Simulation summary

* adsorbed V monomer on fully Cl-capped Si(111) (one Cl per topmost Si): r2SCAN+rVV10 (remark: a lower site may have been missed; the adatom is metastable, as it's lower once it enters or rearranges the surface; may depend on the cell and k-mesh) shortest adatom–Cl bond length at the global-minimum site 2.48 Å, Δz from the clean surface's topmost atom, at the most stable binding site -1.20 Å, Bader charge in the most favourable adsorption site 1.16 e, absolute Hirshfeld spin moment of the adatom at its most stable site 2.63 μ_B